Calculated properties

AgAl [R-3m] | DFT-PBE | electronic density of states near the Fermi level (within about 0.2 eV): 0.337 states/eV per atom | mean magnitude of the group velocity on the Fermi surface: 10.19 10⁵ m/s
TaW [Cmme], (010) surface, 9.2 Å film | DFT (LDA) | electronic density of states near the Fermi level (within about 0.2 eV): 0.804 states/eV per atom
tetragonal Al5NiPt2Ru2 [#99] | DFT-PBE | electronic density of states near the Fermi level (within about 0.2 eV): 0.393 states/eV per atom | Hill shear modulus: 81.62 GPa | polycrystalline Young's modulus (Hill): 213.6 GPa | elastic constant C11: 256.4 GPa | elastic constant C12: 164.2 GPa | elastic constant C13: 130.3 GPa
C2LaNi, slab cut parallel to the (010) plane, ≈9-Å-thick layer, indices in the ordered crystal's lattice basis | DFT-PBEsol | electronic density of states near the Fermi level (within about 0.2 eV): 0.478 states/eV per atom
tetragonal LaP2Ru2(101) slab [#139], 11.3 Å thin film | r2SCAN+rVV10 | electronic density of states near the Fermi level (within about 0.2 eV): 0.677 states/eV per atom
orthorhombic CN2NbTi2(001) slab [#71], 13.7 Å thin film | DFT-PBE | electronic density of states near the Fermi level (within about 0.2 eV): 0.430 states/eV per atom
hexagonal MgPb3(11-20) slab [#187], 3.5 Å thin film | optB88-vdW (remark: doubtful) | electronic density of states near the Fermi level (within about 0.2 eV): 0.619 states/eV per atom
rocksalt NSc(110) slab, 11.1 Å thin film | vdW-DF2 | electronic density of states near the Fermi level (within about 0.2 eV): 0.060 states/eV per atom
Heusler FeRu2Sn(110) slab, 8.7 Å thin film | DFT-PBEsol | electronic density of states near the Fermi level (within about 0.2 eV): 1.034 states/eV per atom | degree of spin polarisation around E_F: 25.03 % | largest on-site spin moment: 2.887 μB
FeB-type HfSi(010) slab, 3.8 Å thin film | DFT-PBEsol | electronic density of states near the Fermi level (within about 0.2 eV): 0.648 states/eV per atom
tetragonal La2Sb(100) slab [#139], 7.0 Å thin film | DFT-PBEsol | electronic density of states near the Fermi level (within about 0.2 eV): 1.527 states/eV per atom
tetragonal AlTi(100) slab [#129], 5.6 Å thin film | DFT-PBEsol | electronic density of states near the Fermi level (within about 0.2 eV): 0.963 states/eV per atom
CaBe2Ge2-type Ir2LaSi2 | DFT-PBEsol | electronic density of states near the Fermi level (within about 0.2 eV): 0.597 states/eV per atom
hexagonal Au2BiIn [#187] | DFT-r2SCAN | electronic density of states near the Fermi level (within about 0.2 eV): 0.325 states/eV per atom | mean magnitude of the group velocity on the Fermi surface: 10.80 10⁵ m/s
WC-type CMo(11-20) slab, 4.4 Å thin film | DFT (LDA) | electronic density of states near the Fermi level (within about 0.2 eV): 0.694 states/eV per atom
tetragonal Al2NiPt [#139] | DFT-r2SCAN | electronic density of states near the Fermi level (within about 0.2 eV): 0.397 states/eV per atom